First-principles data

* BaGaSbO (Pmn2$_{1}$, orthorhombic), NM calculation: r2SCAN meta-GGA volume 26.3 Å³ per atom
* NaLiZnBr$_{4}$ (I$\bar{4}$, tetragonal): r2SCAN+rVV10 volume 27.1 Å³ per atom